DFT results

r²SCAN+rVV10 run on monoclinic CaSn5Te6 in C2/m finished: first-neighbor distance r(Sn–Te) = 3.16 Å, first-neighbor distance r(Ca–Te) = 3.17 Å
r2SCAN meta-GGA run on Rb4CaU3O12 in Im-3m finished: first-neighbor distance r(U–O) = 1.95 Å, first-neighbor distance r(Ca–O) = 2.39 Å, first-neighbor distance r(Rb–O) = 3.07 Å
r²SCAN+rVV10 run on triclinic P4O7Se in P-1 finished: first-neighbor distance r(P–O) = 1.45 Å, first-neighbor distance r(P–Se) = 2.03 Å
r2SCAN meta-GGA run on monoclinic Sr3Ce2PuN6 in C2/m finished: first-neighbor distance r(Pu–N) = 2.36 Å, first-neighbor distance r(Ce–N) = 2.43 Å, first-neighbor distance r(Sr–N) = 2.71 Å
r2SCAN meta-GGA run on Pd6GaSb in P4/mmm finished: first-neighbor distance r(Pd–Ga) = 2.75 Å, closest Pd–Pd contact distance = 2.75 Å, first-neighbor distance r(Pd–Sb) = 2.80 Å
r²SCAN+rVV10 run on C24H20O10S2 in P-1 finished: first-neighbor distance r(H–O) = 1.00 Å, first-neighbor distance r(C–H) = 1.08 Å, first-neighbor distance r(C–O) = 1.31 Å, closest C–C contact distance = 1.37 Å, first-neighbor distance r(O–S) = 1.46 Å
r2SCAN meta-GGA run on hexagonal Ca2ZrIr3 in P63/mmc finished: closest Ir–Ir contact distance = 2.68 Å, first-neighbor distance r(Zr–Ir) = 2.70 Å, closest Ca–Ca contact distance = 2.95 Å
r2SCAN meta-GGA run on hexagonal BaInSn in P63/mmc finished: first-neighbor distance r(In–Sn) = 2.96 Å, first-neighbor distance r(Ba–In) = 3.44 Å, first-neighbor distance r(Ba–Sn) = 3.63 Å
r2SCAN meta-GGA run on cubic CrMnPtGa in F-43m finished: first-neighbor distance r(Cr–Ga) = 2.66 Å, first-neighbor distance r(Cr–Mn) = 2.66 Å, first-neighbor distance r(Mn–Pt) = 2.66 Å
r2SCAN meta-GGA run on Sc6RhAu5 in Cmmm finished: first-neighbor distance r(Sc–Au) = 2.80 Å, first-neighbor distance r(Sc–Rh) = 2.85 Å
r2SCAN meta-GGA run on orthorhombic KBF4 finished: first-neighbor distance r(B–F) = 1.39 Å, first-neighbor distance r(K–F) = 2.72 Å
r2SCAN meta-GGA run on ScCoPtAl in F-43m finished: first-neighbor distance r(Co–Al) = 2.68 Å, first-neighbor distance r(Sc–Co) = 2.68 Å, first-neighbor distance r(Sc–Pt) = 2.68 Å